Calculated properties

Within HSE, a (101) slab of ZrTiAg (~10 Å thick, outermost Ag replaced by Zn) (remark: doubtful) is found to have a work function φ of 3.77 eV.

the MgSnN2(100) surface (Pna21) (11.8 Å slab) was studied in GGA-PBEsol, where its surface energy equals 1.68 J/m^2.